DFT results

HISS gives the H2O/2OH defect from one additional water molecule in reduced-density a-InGaZnO4 (5.24 g/cm³) (at a site beside a void where it rests at charge 0 as two hydroxyls, with O bonded to Zn at 2.04 Å, In at 2.21 Å, Zn at 2.27 Å, and O bonded to Zn at 1.98 Å, In at 2.15 Å) (remark: a learned potential made the glass; not checked against measurements, and a related check on crystals missed; one site in one model) an E(2 OH) − E(intact molecule) of -0.58 eV.